Calculated properties

Formula & Symmetry & Theory & Computed band gap [eV] \\
\hline
Ca$_2$MgPuO$_6$ (calcium magnesium plutonium oxide) & P2$_1$/c, no. 14 & HSE06 & 2.5 \\